Computed values

## AlB5N6 in P3m1
GW (G0W0@PBE) results
computed band-gap energy: 4.73 eV

## Rh₄CoAl₅ in P4/mmm, #123
r²SCAN+SOC results
net spin moment: 0.05 μB per atom